Calculated properties

* Ge2SbGaTe5 [P3m1, #156], -0.8% biaxial strain in the (0001) plane: rev-vdW-DF2 a-axis length 4.161 Å, unit cell dimension c 16.92 Å, calculated density 6.380 g/cm3, mean distance to the closest neighbouring atom 2.920 Å, shortest Sb–neighbor distance in the first coordination shell 2.996 Å, maximum distance from Sb to its first-shell neighbors 3.178 Å